Calculated properties

r2SCAN predicts that an extra Ag atom in organosilicate glass (SiCOH) with two methyl groups to three Si (charge +1, mean over cells' lowest sites) (remark: this method missed its lab check; the glass is a bond-switching model) has a distance from Ag to its nearest atom of 2.27 Å.